crystal	symmetry	system	method	remark	result
Cu₂ZrTeS₂	#12	-	r2SCAN meta-GGA	-	energy of mixing from Cu2ZrTe3 and Cu2ZrS3 in the C2/m structure 32.53 meV/atom
SnZnS₂	#8	-	r2SCAN+D3(BJ)	-	hole mass (harmonic mean over directions) 0.449 m_e
Ba₂SbSnP(100)	#11	7.4 Å thick layer	N12-SX	-	ionization potential 2.88 eV
Pt₈Ag(0001)	#162	13.6 Å thick layer	r2SCAN+SOC	doubtful	density of states within about 0.2 eV of the Fermi level 1.404 states/eV per atom